Computed values

| formula | space group | case | theory | remark | highest zone-center phonon frequency [cm⁻¹] |
|---|---|---|---|---|---|
| monoclinic bismuth gallium oxide BiGaO3 | Cm | under 6 GPa pressure | r²SCAN+D3(BJ)-ATM | without LO-TO splitting | 682 |